formula & system & theory & remark & log10 of the desorption rate constant in s⁻¹ at 200 °C & log10 of the desorption rate constant in s⁻¹ at 300 °C & log10 of the desorption rate constant in s⁻¹ at 400 °C \\
\hline
adsorbed AlH$_{2}$(acac) on Ni$_{2}$Al$_{3}$(10$\bar{1}$1) with Al termination & acac: acetylacetonate & detailed balance with unit sticking on optB88-vdW//rev-vdW-DF2 & the same calculation in rev-vdW-DF2 missed its lab check on binding energies; a bond is so stretched that an adsorbate may be little more than its pieces & -12.9 & -7.2 & -3.2 \\
AlCpI2 adsorbed on Al/Cu-terminated η2-CuAl(001) (axes b < c < a) & - & detailed balance with unit sticking on optB88-vdW//rev-vdW-DF2 & the same calculation in rev-vdW-DF2 missed its lab check on binding energies; an adsorbate's ring lies on the surface, and has nearly left its metal & -11.0 & -5.7 & -2.1 \\
Al(acac)(CH$_{3}$)$_{2}$ on the Cu(111) surface & acac: acetylacetonate & detailed balance with unit sticking on rev-vdW-DF2 & this method missed its lab check on binding energies & 9.9 & 11.1 & 11.9 \\
Al(C2H5)2(EtCp) adsorbed on Al/Ru-terminated RuAl(110) & - & detailed balance with unit sticking on r2SCAN+rVV10//rev-vdW-DF2 & the same calculation in rev-vdW-DF2 missed its lab check on binding energies; an adsorbate's ring lies on the surface, and has nearly left its metal; the slab's lower magnetic state isn't used & -18.6 & -11.6 & -6.6 \\